DFT results

Calculations on ZrAl8C7 (10-11) (R-3m, no. 166) (Al-terminated, with C, Al, C, Al, C, Al, C, Al, C, Al and C beneath) with r2SCAN yield a work function Φ of 4.7 eV.
With r2SCAN, we obtain for the (110) surface of K2NiF4-type Ba2RuO4 (I4/mmm) (ending in half a plane of O over Ba2RuO2) a work function Φ of 3.6 eV.